First-principles data

crystal & space group & method & calculated VBM–CBM gap [eV] \\
\hline
ordered CsMgZn$_3$As$_{2.5}$P$_{0.5}$ & Fmm2 & r2SCAN0 & 1.85 \\